Computed values

compound	space group	case	functional	remark	κ_lat at 300 K with defect-induced IFC changes alone (defect mass set to zero) [W/mK]
4H-SiC	P63mc	point defect H_i, 4H structure, charge state +1, defect density 1e20 cm^-3, orientationally averaged, electron-phonon scattering not included	PBEsol (partly with r2SCAN force constants) + T-matrix and Boltzmann transport	the same calculation in r2SCAN missed its lab check on dopants that give free carriers; the defect's scattering is probably a little low; rough, as an atom is too loosely held to be harmonic; rough, as it relaxed to another structure than r2SCAN's; that move may be an artifact of one k-point; rough, as its distortion may be an artifact of one k-point	305